- m-HfO2, W interstitial (W_{i}), charge +3, spin 1/2, about C1 symmetry, nucleus: O with 1 W at 2.03 Å and 3 Hf at 2.14 to 2.22 Å, 2.03 Å from the atom with the most spin: DD-PBE0 on HSE06 geometries a_iso(¹⁷O) -0.03 MHz, anisotropic ¹⁷O hyperfine coupling constant b (A∥ = a + 2b) -4.53 MHz, ¹⁷O quadrupole coupling constant -2.55 MHz, local spin population from Voronoi analysis 0.036 electrons
- layered hexagonal Al0.67Sc0.33N doped with 8.33 cat% Y, held flat, cell and ions relaxed to zero stress, single Al28Sc16Y4N48 SQS cell: LDA (remark: not checked against measurements) relative energy (wurtzite phase = 0) 49.7 meV per formula unit